First-principles data

* Ru(0001) (clean surface), surface Ru atom (bonded to H and 9 Ru; level with the adsorbate-free surface's top heavy atom; one of 2 alike) beside the adsorbed product of the step NH2* → NH* + H* (earlier: NH2 is adsorbed alone), coverage 0.99 per nm²: r2SCAN ΔSCF on r2SCAN+rVV10 geometries (remark: the product may have lower forms) Ru 3d5/2 core-level binding energy (CLBE, Fermi-level reference, aligned to one measured peak) 279.72 eV, ruthenium 3d5/2 core-electron binding energy shift (ΔCEBE) from the same level in the substrate -0.28 eV, Ru 3d5/2 initial-state shift vs. the substrate line -0.21 eV, final-state relaxation term in BE(Ru 3d5/2) − BE(substrate Ru 3d5/2) -0.07 eV
* amorphous SiO2 with 4.1 OH/nm², reaction O-H* + MoOCl4 → O-MoOCl3* + HCl at a full inhibitor layer of bis(dimethylamino)dimethylsilane (bound by SiMe2(NMe2)2 + H* → SiC4H12N* + C2H7N; 2.1 per nm²), less one molecule per cell,, 1.45 nm² cell: optB88-vdW//r2SCAN+rVV10 (remark: not checked against measurements; one patch of a glass that a learned potential made; the reference layer relaxed to a lower form; the slab has a lower form) transition-state energy referenced to the reactants at infinite separation 0.09 eV, transition-state energy difference between the inhibited and uninhibited surfaces (inhibited − uninhibited, each at its best site) 0.51 eV, ΔEr for forming the adsorbed products from the non-interacting reactants -0.53 eV, overall energy change of reaction from isolated reactants to isolated products -0.12 eV
* amorphous Si3N4, surface groups: 4.3 NH2/nm² + 4.3 NH/nm², reaction N-H* + Ru(PhEt)(Et-chd) → N-Ru(Et-chd)(PhEt·H)* (Ru(PhEt)(Et-chd) = (1-ethyl-1,4-cyclohexadiene)(ethylbenzene)ruthenium), 1.16 nm² cell, gas at 10 Pa: transition-state theory on ωB97M-V//r2SCAN+rVV10 (remark: r2SCAN+rVV10 missed its lab check on sticking probabilities; a lower path may exist; crowded by its periodic images; its edge-sharing tetrahedra may be unusually reactive; one patch of a glass that a learned potential made; the adsorbed and transition states count from slightly different forms of the surface; the reference surface relaxed to a lower form; the slab has a lower form; with estimated vibrations) log10 of the forward rate constant from the adsorbed state (s⁻¹) at 250 °C -10.5
* ionizing electron collision that splits a free PtCl molecule to give Cl + Pt⁺ + 2e: ωB97M-V//ωB97X-D3(BJ) (remark: not checked against measurements) thermodynamic threshold energy at 0 K 12.07 eV